Relaxed structures from a DFT study of Cr on Si's site at the Si core of the basal 90° Shockley partial in SiC (P63mc)

They can include metastable forms and reference structures, such as a clean host or a free molecule. Learned potentials proposed many of the starting structures, and made any amorphous part.

The defect in the dipole's cell (C448CrSi447, net moment 2 μB), relaxed in r2SCAN:
896
Lattice="19.5527 -20.1928 -1.5565 17.7566 20.1928 1.5522 0 0 12.3107" pbc="T T T"
Si 8.975 -2.386 -0.185
C 8.89 -5.504 -0.063
C 17.582 -17.965 -0.013
Si 19.373 -17.342 -0.009
C 19.456 -15.449 -0.01
Si 15.94 -14.795 -0.011
Si 21.245 -14.823 -0.011
C 15.971 -12.905 -0.011
C 21.284 -12.92 -0.013
Si 14.206 -12.275 -0.011
Si 19.513 -12.287 -0.012
Si 24.853 -12.309 -0.02
C 14.205 -10.402 -0.012
C 19.521 -10.395 -0.011
C 24.866 -10.398 -0.014
Si 12.428 -9.792 -0.013
Si 17.743 -9.765 -0.011
Si 23.084 -9.755 -0.012
Si 28.433 -9.761 -0.016
C 12.411 -7.917 -0.018
C 17.721 -7.872 -0.01
C 23.076 -7.844 -0.01
C 28.442 -7.832 -0.009
Si 8.883 -7.353 -0.035
Si 14.171 -7.283 -0.012
Si 19.49 -7.24 -0.01
Si 24.858 -7.198 -0.009
Si 30.235 -7.207 -0.017
C 14.13 -5.406 -0.009
C 19.436 -5.35 -0.008
C 24.829 -5.285 -0.004
C 30.262 -5.29 -0.022
Si 10.645 -4.887 -0.019
Si 5.409 -4.812 -0.021
Si 15.874 -4.748 -0.007
Si 21.201 -4.706 -0.009
Si 32.084 -4.692 -0.012
Si 26.619 -4.619 0.03
C 10.653 -3.056 -0.009
C 5.491 -2.926 -0.019
C 15.774 -2.857 0
C 21.086 -2.81 -0.012
C 32.167 -2.788 -0.017
Si 13.989 -2.254 0.003
Si 3.791 -2.238 0.011
Si 19.266 -2.197 -0.006
Si 24.641 -2.115 0.011
Si 30.378 -2.117 -0.034
C 13.784 -0.366 0.027
C 19.055 -0.312 -0.003
C 36.013 -0.304 -0.005
C 26.564 -2.684 0.09
C 4.056 -0.345 0.071
Si 5.933 0.243 0.122
Si 11.991 0.228 0.07
Si 27.168 0.54 0.367
Si 9.406 0.204 1.201
C 8.072 -3.028 1.362
Si 25.077 0.539 1.401
C 8.968 2.095 1.413
C 20.234 -17.98 1.533
C 22.121 -15.465 1.529
C 16.808 -15.432 1.528
Si 23.921 -14.85 1.522
Si 18.586 -14.808 1.527
C 13.328 -12.882 1.529
C 18.624 -12.912 1.527
C 23.954 -12.938 1.521
Si 16.857 -12.281 1.527
Si 22.179 -12.295 1.525
C 11.548 -10.413 1.527
C 16.86 -10.397 1.527
C 22.191 -10.394 1.527
C 27.54 -10.408 1.522
Si 9.772 -9.808 1.524
Si 15.084 -9.777 1.527
Si 20.409 -9.761 1.528
Si 25.761 -9.754 1.525
C 9.765 -7.943 1.511
C 15.063 -7.893 1.526
C 20.392 -7.861 1.529
C 25.762 -7.831 1.529
Si 11.529 -7.325 1.526
Si 16.824 -7.256 1.529
Si 22.167 -7.225 1.529
Si 27.549 -7.188 1.534
C 6.257 -5.456 1.515
C 11.509 -5.464 1.529
C 16.772 -5.371 1.531
C 22.119 -5.33 1.531
C 27.557 -5.268 1.546
Si 8.03 -4.877 1.457
Si 13.242 -4.787 1.529
Si 18.527 -4.726 1.531
Si 23.892 -4.675 1.533
Si 29.386 -4.658 1.532
C 2.89 -2.871 1.541
C 13.168 -2.896 1.541
C 18.412 -2.833 1.534
C 23.776 -2.78 1.535
C 29.457 -2.761 1.532
Si 6.373 -2.358 1.526
Si 11.396 -2.311 1.526
Si 16.61 -2.217 1.541
Si 21.939 -2.174 1.532
Si 33.119 -2.175 1.527
C 21.693 -0.292 1.53
C 33.361 -0.281 1.501
Si 19.893 0.329 1.54
Si 35.163 0.336 1.524
Si 29.931 0.374 1.513
C 14.381 2.178 1.549
C 19.722 2.221 1.541
C 30.109 2.248 1.503
C 24.896 2.39 1.542
Si 5.183 2.797 1.544
Si 10.752 2.757 1.515
Si 16.152 2.821 1.545
Si 21.466 2.866 1.539
Si 31.863 2.893 1.544
C 5.25 4.698 1.535
C 10.688 4.66 1.53
C 16.066 4.712 1.542
C 21.394 4.75 1.544
C 31.922 4.779 1.543
Si 7.057 5.308 1.508
Si 12.469 5.316 1.539
Si 17.836 5.355 1.542
Si 28.422 5.454 1.547
C 7.078 7.23 1.526
C 12.443 7.226 1.54
C 17.797 7.251 1.543
C 23.117 7.284 1.547
C 28.423 7.324 1.541
Si 10.655 7.854 1.537
Si 16.012 7.87 1.542
Si 21.34 7.888 1.544
Si 26.649 7.916 1.548
C 10.658 9.772 1.541
C 16.006 9.764 1.543
C 21.328 9.766 1.542
C 26.643 9.777 1.539
Si 14.229 10.402 1.543
Si 19.557 10.396 1.543
Si 24.866 10.384 1.54
C 14.252 12.308 1.546
C 19.572 12.287 1.544
C 24.865 12.251 1.535
Si 16.041 12.929 1.546
Si 21.347 12.899 1.542
C 16.097 14.823 1.549
C 21.39 14.781 1.543
Si 17.893 15.45 1.549
Si 27.662 -2.095 1.604
C 11.155 -0.421 1.592
C 1.346 -0.317 1.551
C 16.391 -0.331 1.558
Si 3.153 0.303 1.568
Si 14.57 0.285 1.582
C 3.355 2.194 1.551
Si 26.646 3.005 1.585
C 26.657 4.855 1.569
Si 23.144 5.405 1.55
C 18.006 17.346 1.555
Si 16.258 17.994 1.552
C 28.158 -0.243 1.727
C 6.746 -0.522 1.758
C 8.278 -0.527 2.471
Si 8.809 -2.357 2.905
Si 8.883 -7.34 3.045
C 8.879 -5.48 3.02
Si 10.618 -4.832 3.049
Si 24.684 -2.118 3.043
C 30.82 -0.256 3.014
C 24.415 -0.234 3.001
Si 22.555 0.361 3.049
Si 7.942 2.719 2.971
C 7.955 4.642 3.026
C 17.578 -17.964 3.067
Si 19.37 -17.341 3.07
C 19.454 -15.447 3.067
Si 15.954 -14.779 3.069
Si 21.243 -14.822 3.066
C 15.979 -12.895 3.068
C 21.283 -12.92 3.065
Si 14.209 -12.277 3.069
Si 19.512 -12.287 3.066
Si 24.855 -12.311 3.058
C 14.207 -10.404 3.067
C 19.52 -10.395 3.067
C 24.867 -10.399 3.063
Si 12.431 -9.796 3.064
Si 17.742 -9.766 3.067
Si 23.085 -9.756 3.066
Si 28.433 -9.76 3.064
C 12.418 -7.927 3.059
C 17.72 -7.874 3.068
C 23.077 -7.844 3.068
C 28.442 -7.831 3.073
Si 14.173 -7.284 3.063
Si 19.489 -7.241 3.068
Si 24.859 -7.199 3.068
Si 30.235 -7.207 3.075
C 14.133 -5.407 3.064
C 19.435 -5.352 3.07
C 24.832 -5.288 3.068
C 30.264 -5.291 3.083
Si 5.41 -4.818 3.065
Si 15.874 -4.746 3.07
Si 21.199 -4.707 3.069
Si 32.09 -4.699 3.074
Si 26.623 -4.62 3.075
C 5.497 -2.94 3.073
C 10.575 -2.937 3.056
C 15.77 -2.853 3.077
C 21.08 -2.815 3.07
C 32.186 -2.805 3.078
C 26.574 -2.687 3.078
Si 3.786 -2.248 3.08
Si 13.98 -2.248 3.085
Si 19.263 -2.199 3.073
Si 30.416 -2.117 3.07
C 13.699 -0.366 3.139
C 3.974 -0.349 3.11
C 19.046 -0.315 3.072
C 36.002 -0.302 3.075
Si 5.767 0.241 3.146
Si 0.505 0.321 3.094
Si 17.246 0.311 3.085
Si 32.564 0.36 3.052
C 6.069 2.131 3.067
C 11.662 2.12 3.086
C 17.069 2.204 3.081
C 22.351 2.247 3.08
C 32.714 2.255 3.079
C 27.44 2.361 3.138
Si 2.489 2.831 3.093
Si 13.452 2.782 3.089
Si 18.823 2.844 3.078
Si 24.067 2.931 3.1
Cr 29.269 2.948 3.101
Si 34.489 2.871 3.077
C 13.376 4.681 3.08
C 18.739 4.731 3.08
C 24.028 4.802 3.101
C 29.295 4.884 3.089
Si 9.759 5.279 3.064
Si 15.156 5.335 3.082
Si 20.498 5.374 3.082
Si 25.78 5.447 3.107
Si 31.072 5.432 3.084
C 9.758 7.208 3.075
C 15.121 7.239 3.081
C 20.462 7.263 3.082
C 25.768 7.313 3.092
Si 7.978 7.863 3.069
Si 13.333 7.86 3.081
Si 18.682 7.878 3.081
Si 23.992 7.905 3.086
Si 29.309 7.913 3.084
C 13.332 9.767 3.083
C 18.671 9.765 3.082
C 23.982 9.771 3.08
Si 11.553 10.419 3.081
Si 16.898 10.399 3.082
Si 22.21 10.391 3.081
C 11.569 12.342 3.084
C 16.919 12.297 3.084
C 22.216 12.271 3.08
Si 13.367 12.95 3.084
Si 18.7 12.918 3.084
Si 23.99 12.869 3.073
C 13.413 14.849 3.085
C 18.754 14.808 3.087
Si 20.539 15.428 3.084
Si 15.223 15.466 3.087
C 15.33 17.365 3.088
Si 18.912 17.979 3.095
Si 11.82 0.219 3.187
Si 27.875 0.578 3.42
Si 8.34 0.214 4.293
C 8.058 -3.007 4.496
Si 29.98 0.548 4.466
C 8.796 2.082 4.502
C 20.233 -17.978 4.608
Si 22.039 -17.359 4.611
C 22.12 -15.463 4.604
C 16.808 -15.434 4.608
Si 18.586 -14.809 4.608
Si 23.92 -14.849 4.597
C 13.322 -12.889 4.608
C 18.624 -12.912 4.606
C 23.954 -12.937 4.597
Si 16.858 -12.28 4.608
Si 22.179 -12.294 4.602
C 11.549 -10.409 4.604
C 16.86 -10.397 4.607
C 22.191 -10.394 4.604
C 27.539 -10.409 4.599
Si 9.773 -9.808 4.599
Si 15.084 -9.774 4.606
Si 20.409 -9.76 4.606
Si 25.761 -9.753 4.603
C 9.765 -7.944 4.584
C 15.062 -7.891 4.604
C 20.393 -7.859 4.607
C 25.761 -7.83 4.607
Si 11.528 -7.323 4.589
Si 16.824 -7.256 4.606
Si 22.17 -7.222 4.607
Si 27.544 -7.179 4.612
C 6.257 -5.462 4.597
C 11.508 -5.458 4.582
C 16.772 -5.371 4.609
C 22.126 -5.324 4.608
C 27.535 -5.244 4.625
Si 8.021 -4.868 4.556
Si 13.248 -4.798 4.603
Si 18.526 -4.726 4.609
Si 23.904 -4.668 4.606
Si 29.34 -4.607 4.608
C 2.892 -2.865 4.621
C 13.182 -2.918 4.613
C 18.411 -2.833 4.612
C 23.81 -2.765 4.597
C 29.34 -2.634 4.604
Si 11.415 -2.364 4.626
Si 6.377 -2.299 4.609
Si 16.611 -2.217 4.616
Si 21.95 -2.172 4.602
Si 33.129 -2.175 4.609
C 1.361 -0.317 4.641
C 16.405 -0.331 4.623
C 21.694 -0.292 4.579
C 33.361 -0.282 4.607
Si 14.595 0.287 4.64
Si 19.892 0.328 4.601
Si 35.161 0.338 4.618
Si 25.127 0.392 4.598
C 3.369 2.189 4.635
C 14.397 2.18 4.622
C 19.718 2.22 4.616
C 24.945 2.287 4.639
Si 10.683 2.684 4.598
Si 5.203 2.782 4.628
Si 16.16 2.824 4.62
Si 21.46 2.866 4.617
Si 31.91 2.946 4.625
C 10.655 4.62 4.61
C 5.257 4.688 4.615
C 16.071 4.714 4.619
C 21.391 4.751 4.621
C 31.946 4.814 4.622
Si 7.064 5.295 4.588
Si 12.452 5.296 4.616
Si 17.839 5.357 4.619
Si 23.138 5.418 4.627
Si 28.421 5.444 4.64
C 7.08 7.223 4.604
C 12.435 7.216 4.617
C 17.798 7.252 4.62
C 23.113 7.292 4.624
C 28.422 7.318 4.629
Si 10.652 7.855 4.614
Si 16.013 7.87 4.62
Si 21.338 7.891 4.622
Si 26.649 7.916 4.628
C 10.658 9.773 4.618
C 16.007 9.765 4.621
C 21.326 9.768 4.62
C 26.642 9.776 4.617
Si 14.23 10.404 4.62
Si 19.556 10.397 4.621
Si 24.868 10.386 4.617
C 14.251 12.311 4.623
C 19.571 12.287 4.622
C 24.867 12.256 4.612
Si 16.041 12.93 4.623
Si 21.346 12.898 4.62
C 16.096 14.825 4.625
C 21.389 14.779 4.621
Si 17.892 15.451 4.626
C 18.005 17.35 4.632
Si 16.254 17.995 4.63
Si 27.387 -2.064 4.672
C 6.595 -0.402 4.688
Si 3.181 0.298 4.667
C 30.184 2.372 4.698
Si 26.654 2.981 4.686
C 26.655 4.838 4.653
C 11.025 -0.535 4.836
C 26.916 -0.226 4.797
C 9.483 -0.555 5.512
Si 8.975 -2.386 5.97
C 17.585 -17.965 6.145
Si 19.375 -17.342 6.148
C 19.457 -15.449 6.146
Si 15.94 -14.795 6.145
Si 21.245 -14.823 6.145
C 15.97 -12.905 6.145
C 21.285 -12.92 6.143
Si 14.205 -12.275 6.145
Si 19.513 -12.287 6.144
Si 24.853 -12.309 6.135
C 14.204 -10.401 6.144
C 19.521 -10.395 6.144
C 24.866 -10.398 6.141
Si 12.429 -9.79 6.142
Si 17.743 -9.765 6.145
Si 23.084 -9.755 6.143
Si 28.433 -9.761 6.139
C 12.412 -7.916 6.137
C 17.721 -7.872 6.145
C 23.076 -7.844 6.146
C 28.442 -7.831 6.146
Si 8.883 -7.353 6.12
Si 14.171 -7.283 6.143
Si 19.49 -7.24 6.146
Si 24.858 -7.198 6.146
Si 30.235 -7.207 6.138
C 8.89 -5.504 6.092
C 14.13 -5.406 6.146
C 19.436 -5.35 6.147
C 30.261 -5.29 6.134
Si 10.645 -4.887 6.136
Si 5.409 -4.812 6.134
Si 15.874 -4.748 6.149
Si 21.201 -4.706 6.146
Si 32.082 -4.691 6.144
C 10.653 -3.056 6.146
C 5.491 -2.926 6.136
C 21.086 -2.81 6.143
C 32.164 -2.785 6.139
Si 19.266 -2.198 6.149
Si 30.375 -2.112 6.127
C 24.239 -0.261 6.1
C 36.013 -0.304 6.15
C 30.636 -0.222 6.079
Si 22.492 0.351 6.127
Si 32.497 0.373 6.124
C 11.688 2.121 6.141
Si 7.953 2.723 6.09
C 7.958 4.645 6.125
Si 9.759 5.283 6.144
Si 7.978 7.863 6.146
C 24.83 -5.285 6.151
Si 26.619 -4.617 6.185
C 15.774 -2.857 6.155
C 26.566 -2.681 6.244
Si 13.988 -2.254 6.158
Si 3.791 -2.238 6.166
Si 24.643 -2.115 6.166
C 13.784 -0.366 6.182
C 4.056 -0.345 6.226
C 19.055 -0.312 6.152
Si 11.991 0.228 6.226
Si 0.501 0.323 6.168
Si 17.241 0.311 6.165
C 6.1 2.141 6.183
C 17.066 2.204 6.162
C 22.34 2.246 6.153
C 32.712 2.257 6.163
C 27.513 2.358 6.23
Si 13.464 2.794 6.152
Si 18.823 2.841 6.158
Si 24.057 2.936 6.159
Si 34.49 2.868 6.162
Si 29.267 2.952 6.198
C 13.381 4.688 6.155
C 18.739 4.729 6.159
C 24.023 4.805 6.161
C 29.291 4.823 6.177
Si 15.159 5.338 6.156
Si 20.498 5.373 6.16
Si 25.777 5.446 6.184
Si 31.062 5.426 6.162
C 9.759 7.211 6.152
C 15.123 7.24 6.158
C 20.461 7.262 6.16
C 25.766 7.312 6.169
Si 13.334 7.859 6.155
Si 18.682 7.878 6.16
Si 23.991 7.905 6.164
Si 29.309 7.921 6.162
C 13.333 9.765 6.158
C 18.671 9.765 6.16
C 23.982 9.771 6.157
Si 11.555 10.414 6.158
Si 16.898 10.399 6.16
Si 22.21 10.391 6.158
C 11.575 12.331 6.162
C 16.918 12.298 6.162
C 22.217 12.27 6.158
Si 13.37 12.947 6.164
Si 18.7 12.919 6.161
Si 23.991 12.866 6.153
C 13.419 14.846 6.167
C 18.754 14.809 6.164
Si 20.54 15.43 6.163
Si 15.226 15.466 6.166
C 15.336 17.364 6.169
Si 18.914 17.98 6.175
Si 5.933 0.244 6.278
Si 27.174 0.541 6.529
Si 9.406 0.204 7.356
C 8.072 -3.027 7.518
Si 8.03 -4.877 7.612
Si 25.079 0.536 7.558
C 8.968 2.095 7.568
C 20.236 -17.98 7.689
C 22.121 -15.465 7.685
C 16.807 -15.433 7.683
Si 23.921 -14.85 7.677
Si 18.586 -14.808 7.683
C 13.325 -12.882 7.684
C 18.624 -12.912 7.682
C 23.954 -12.938 7.676
Si 16.857 -12.281 7.683
Si 22.179 -12.295 7.681
C 11.549 -10.409 7.682
C 16.86 -10.398 7.682
C 22.191 -10.394 7.682
C 27.54 -10.408 7.677
Si 9.772 -9.806 7.679
Si 15.084 -9.776 7.683
Si 20.409 -9.761 7.683
Si 25.76 -9.754 7.68
C 9.765 -7.942 7.667
C 15.063 -7.893 7.681
C 20.392 -7.861 7.685
C 25.762 -7.831 7.684
Si 11.53 -7.325 7.681
Si 16.824 -7.256 7.684
Si 22.167 -7.225 7.685
Si 27.549 -7.188 7.689
C 6.257 -5.455 7.671
C 11.509 -5.464 7.684
C 16.772 -5.371 7.687
C 22.119 -5.33 7.686
C 27.557 -5.268 7.701
Si 13.242 -4.787 7.685
Si 18.527 -4.726 7.687
Si 23.892 -4.675 7.688
Si 29.385 -4.658 7.688
C 2.89 -2.871 7.696
C 13.168 -2.896 7.696
C 18.412 -2.833 7.689
C 23.776 -2.781 7.689
C 29.454 -2.761 7.688
Si 6.373 -2.358 7.681
Si 11.396 -2.311 7.681
Si 16.61 -2.216 7.696
Si 21.939 -2.175 7.687
Si 33.118 -2.174 7.682
C 11.155 -0.421 7.747
C 1.346 -0.317 7.706
C 16.391 -0.331 7.713
C 21.694 -0.292 7.683
C 33.36 -0.282 7.655
Si 3.153 0.303 7.723
Si 14.57 0.285 7.737
Si 19.893 0.328 7.694
Si 35.163 0.336 7.68
Si 29.926 0.394 7.681
C 3.355 2.194 7.706
C 14.381 2.178 7.705
C 19.721 2.221 7.697
C 30.084 2.287 7.727
C 24.907 2.387 7.707
Si 5.183 2.797 7.699
Si 10.752 2.757 7.67
Si 16.152 2.821 7.7
Si 21.464 2.866 7.695
Si 31.86 2.894 7.703
C 5.25 4.698 7.691
C 10.688 4.66 7.686
C 16.066 4.712 7.697
C 21.392 4.75 7.7
C 26.662 4.849 7.73
C 31.921 4.78 7.7
Si 7.057 5.308 7.663
Si 12.469 5.316 7.694
Si 17.836 5.355 7.697
Si 23.142 5.406 7.707
Si 28.424 5.461 7.708
C 7.078 7.23 7.682
C 12.443 7.226 7.695
C 17.797 7.251 7.698
C 23.116 7.284 7.703
C 28.424 7.325 7.701
Si 10.655 7.854 7.692
Si 16.012 7.87 7.698
Si 21.339 7.888 7.699
Si 26.649 7.918 7.705
C 10.658 9.772 7.696
C 16.006 9.765 7.699
C 21.327 9.766 7.698
C 26.643 9.778 7.694
Si 14.229 10.402 7.699
Si 19.557 10.397 7.698
Si 24.866 10.384 7.695
C 14.252 12.308 7.702
C 19.572 12.287 7.699
C 24.866 12.252 7.69
Si 16.041 12.929 7.701
Si 21.347 12.899 7.697
C 16.097 14.824 7.704
C 21.39 14.781 7.698
Si 17.893 15.45 7.704
C 18.006 17.346 7.711
Si 16.258 17.994 7.707
Si 27.662 -2.092 7.762
Si 26.658 2.994 7.76
C 6.746 -0.522 7.913
C 28.156 -0.239 7.895
C 8.278 -0.527 8.627
Si 8.809 -2.357 9.061
Si 7.942 2.719 9.127
C 17.579 -17.965 9.221
Si 19.37 -17.341 9.225
C 19.454 -15.448 9.223
Si 15.95 -14.782 9.223
Si 21.242 -14.822 9.222
C 15.977 -12.897 9.223
C 21.283 -12.92 9.22
Si 14.208 -12.278 9.225
Si 19.511 -12.287 9.222
Si 24.856 -12.311 9.213
C 14.207 -10.404 9.223
C 19.52 -10.395 9.222
C 24.867 -10.399 9.219
Si 12.432 -9.794 9.22
Si 17.742 -9.767 9.223
Si 23.085 -9.756 9.221
Si 28.433 -9.76 9.219
C 12.418 -7.926 9.215
C 17.72 -7.874 9.223
C 23.077 -7.845 9.223
C 28.442 -7.831 9.229
Si 8.882 -7.34 9.201
Si 14.173 -7.284 9.219
Si 19.489 -7.241 9.224
Si 24.859 -7.199 9.223
Si 30.235 -7.207 9.23
C 8.879 -5.479 9.175
C 14.133 -5.406 9.219
C 19.435 -5.352 9.226
C 24.832 -5.289 9.224
C 30.263 -5.291 9.239
Si 5.41 -4.818 9.22
Si 10.618 -4.832 9.205
Si 15.874 -4.746 9.226
Si 21.199 -4.708 9.225
Si 32.089 -4.699 9.229
Si 26.622 -4.621 9.23
C 5.497 -2.94 9.228
C 10.575 -2.937 9.211
C 15.77 -2.853 9.233
C 21.08 -2.815 9.225
C 32.184 -2.804 9.234
C 26.572 -2.688 9.233
Si 3.786 -2.248 9.236
Si 13.98 -2.248 9.24
Si 19.263 -2.199 9.229
Si 24.682 -2.119 9.198
Si 30.414 -2.114 9.224
C 19.046 -0.315 9.227
C 30.821 -0.252 9.169
C 36.003 -0.303 9.23
C 24.409 -0.237 9.154
Si 0.506 0.321 9.249
Si 17.246 0.311 9.24
Si 22.552 0.361 9.203
Si 32.565 0.359 9.208
C 6.069 2.131 9.222
C 11.662 2.12 9.241
C 17.068 2.204 9.236
C 22.35 2.247 9.235
C 32.713 2.254 9.234
Si 2.49 2.831 9.248
Si 13.452 2.782 9.244
Si 18.821 2.844 9.233
Si 34.488 2.87 9.233
C 7.955 4.642 9.181
C 13.376 4.681 9.235
C 18.738 4.731 9.235
C 29.298 4.852 9.241
Si 9.759 5.279 9.22
Si 15.156 5.335 9.237
Si 20.497 5.375 9.237
Si 31.069 5.436 9.239
C 9.758 7.208 9.23
C 15.121 7.239 9.237
C 20.461 7.263 9.237
C 25.767 7.313 9.247
Si 7.978 7.863 9.224
Si 13.333 7.86 9.236
Si 18.681 7.879 9.237
Si 23.991 7.906 9.241
Si 29.309 7.92 9.239
C 13.332 9.767 9.238
C 18.671 9.766 9.237
C 23.982 9.772 9.235
Si 11.553 10.419 9.236
Si 16.898 10.399 9.237
Si 22.21 10.391 9.236
C 11.569 12.342 9.24
C 16.919 12.297 9.239
C 22.216 12.271 9.235
Si 18.7 12.918 9.239
Si 23.99 12.869 9.229
Si 13.367 12.95 9.239
C 18.754 14.808 9.242
C 13.413 14.85 9.24
Si 20.54 15.428 9.24
Si 15.223 15.467 9.242
C 15.33 17.365 9.244
Si 18.913 17.979 9.25
C 13.699 -0.366 9.295
C 3.974 -0.349 9.265
Si 5.767 0.241 9.301
Si 11.82 0.22 9.342
C 27.524 2.378 9.303
Si 24.066 2.931 9.255
Si 29.275 3 9.252
C 24.027 4.803 9.256
Si 25.779 5.447 9.263
Si 27.875 0.566 9.599
Si 8.34 0.214 10.448
Si 29.971 0.537 10.626
C 9.765 -7.945 10.739
Si 11.528 -7.323 10.745
C 11.507 -5.458 10.737
Si 8.021 -4.868 10.711
C 8.058 -3.007 10.651
C 21.692 -0.293 10.734
C 8.796 2.082 10.658
Si 7.064 5.295 10.743
C 20.233 -17.978 10.763
Si 22.039 -17.359 10.766
C 22.12 -15.464 10.759
C 16.806 -15.435 10.762
Si 18.585 -14.809 10.763
Si 23.92 -14.849 10.752
C 13.322 -12.89 10.763
C 18.624 -12.913 10.761
C 23.954 -12.938 10.752
Si 16.857 -12.281 10.762
Si 22.179 -12.295 10.758
C 11.549 -10.41 10.759
C 16.86 -10.397 10.762
C 22.191 -10.394 10.76
C 27.539 -10.409 10.755
Si 9.773 -9.808 10.754
Si 15.084 -9.775 10.761
Si 20.409 -9.76 10.761
Si 25.761 -9.753 10.758
C 15.062 -7.891 10.76
C 20.393 -7.859 10.762
C 25.761 -7.83 10.763
Si 16.824 -7.256 10.762
Si 22.17 -7.222 10.762
Si 27.544 -7.179 10.768
C 6.257 -5.462 10.752
C 16.772 -5.371 10.764
C 22.125 -5.325 10.763
C 27.534 -5.245 10.78
Si 13.248 -4.798 10.759
Si 18.526 -4.726 10.765
Si 23.903 -4.668 10.761
Si 29.339 -4.607 10.763
C 2.892 -2.865 10.776
C 13.182 -2.918 10.768
C 18.411 -2.833 10.768
C 23.809 -2.765 10.753
C 29.337 -2.635 10.758
Si 11.415 -2.364 10.781
Si 6.377 -2.299 10.764
Si 16.611 -2.217 10.772
Si 21.949 -2.172 10.757
Si 33.13 -2.176 10.764
Si 27.38 -2.064 10.828
C 6.595 -0.402 10.843
C 1.361 -0.317 10.796
C 16.405 -0.331 10.778
C 33.364 -0.284 10.761
Si 3.181 0.298 10.822
Si 14.595 0.287 10.795
Si 19.89 0.328 10.756
Si 35.162 0.337 10.772
Si 25.116 0.388 10.753
C 3.37 2.189 10.79
C 14.397 2.18 10.778
C 19.716 2.22 10.77
C 24.953 2.286 10.785
C 30.142 2.389 10.772
Si 10.683 2.684 10.754
Si 5.203 2.782 10.783
Si 16.16 2.824 10.776
Si 21.457 2.866 10.77
Si 31.893 2.936 10.774
Si 26.663 2.975 10.827
C 10.655 4.62 10.765
C 5.257 4.688 10.771
C 16.071 4.714 10.774
C 21.389 4.752 10.775
C 26.659 4.836 10.804
C 31.94 4.808 10.776
Si 12.452 5.296 10.771
Si 17.839 5.357 10.775
Si 23.136 5.419 10.781
Si 28.424 5.449 10.788
C 7.081 7.223 10.759
C 12.435 7.216 10.773
C 17.798 7.252 10.776
C 23.112 7.293 10.779
C 28.424 7.317 10.779
Si 10.652 7.855 10.769
Si 16.013 7.87 10.775
Si 21.337 7.892 10.777
Si 26.649 7.917 10.782
C 10.658 9.773 10.773
C 16.007 9.765 10.776
C 21.326 9.768 10.775
C 26.643 9.776 10.771
Si 14.23 10.404 10.776
Si 19.556 10.397 10.776
Si 24.868 10.386 10.773
C 14.251 12.311 10.778
C 19.571 12.287 10.777
C 24.867 12.256 10.767
Si 16.041 12.93 10.778
Si 21.346 12.898 10.775
C 16.096 14.825 10.78
C 21.389 14.779 10.777
Si 17.893 15.451 10.781
C 18.005 17.349 10.787
Si 16.255 17.994 10.785
C 11.025 -0.535 10.991
C 26.892 -0.232 10.952
C 9.483 -0.555 11.668
C 30.649 -0.232 12.224
Si 7.953 2.723 12.246
C 24.232 -0.261 12.258
Si 0.501 0.323 12.323
Si 17.241 0.311 12.321
Si 22.488 0.351 12.283
Si 32.499 0.369 12.278
C 6.1 2.141 12.339
C 11.688 2.121 12.297
C 17.066 2.204 12.317
C 22.338 2.246 12.304
C 32.706 2.255 12.308
Si 13.464 2.794 12.308
Si 18.823 2.841 12.313
Si 24.055 2.937 12.303
Si 29.264 2.946 12.322
Si 34.486 2.868 12.313
C 7.958 4.645 12.281
C 13.381 4.688 12.31
C 18.739 4.729 12.314
C 24.022 4.805 12.312
C 29.292 4.819 12.323
Si 9.759 5.283 12.299
Si 15.159 5.338 12.312
Si 20.498 5.373 12.315
Si 25.776 5.448 12.333
Si 31.062 5.424 12.317
C 9.759 7.211 12.307
C 15.123 7.24 12.313
C 20.461 7.262 12.316
C 25.766 7.313 12.321
Si 7.978 7.863 12.301
Si 13.334 7.859 12.311
Si 18.682 7.878 12.315
Si 23.991 7.905 12.318
Si 29.309 7.92 12.316
C 13.334 9.765 12.313
C 18.671 9.765 12.315
C 23.982 9.772 12.312
Si 11.555 10.414 12.313
Si 16.898 10.399 12.315
Si 22.21 10.391 12.314
C 11.575 12.331 12.318
C 16.918 12.298 12.317
C 22.216 12.271 12.313
Si 13.37 12.947 12.319
Si 18.7 12.919 12.317
Si 23.991 12.866 12.308
C 13.419 14.846 12.322
C 18.754 14.809 12.319
Si 20.54 15.43 12.318
Si 15.226 15.465 12.321
C 15.337 17.363 12.324
Si 18.914 17.98 12.33
C 27.508 2.357 12.377
